Simulation summary

substitutional Zn on an Al site near the amorphous Al2O3/amorphous InGaZnO4 interface, a-Al2O3 side, 5.0 Å from interface 1, site with 5 O nearest neighbors by r2SCAN meta-GGA (remark: one site in one model; not converged with the cell's size; the same calculation in HSE06 missed its lab check) => effective U for charge state 0 1.03 eV
oxygen interstitial close to the amorphous Al2O3/amorphous SiO2 interface, layer: amorphous Al2O3, distance from interface 1: 4.7 Å, bonded atoms: 2 Al + 1 O (charge +1), 3 Al (charge -2) by HISS (remark: one site in one model; includes a wider rearrangement of the stack; not converged with the cell's size; its depth differs with its charge; the same calculation in HSE06 missed its lab check) => effective U for charge state 0 2.61 eV
single O vacancy near where Al2O3 meets the Ga-terminated (001) face of GaAs, 0.1 Å into the amorphous Al2O3 from interface 2, the lower cation-terminated (001) face of GaAs against Al2O3, at a site bonded to 1 Al + 2 Ga by TASK (remark: one site in one model; a lower structure may be missing; the same calculation in HSE06 missed its lab check) => effective U for charge state +1 -0.91 eV
an O vacancy near the interface of orthorhombic HfO2(100) on amorphous Al2O3, 4.2 Å into the amorphous Al2O3 from interface 1, at a site bonded to 3 Al by HISS (remark: one site in one model; not converged with the cell's size; a lower structure may be missing; the same calculation in HSE06 missed its lab check) => effective U for charge state +1 -0.18 eV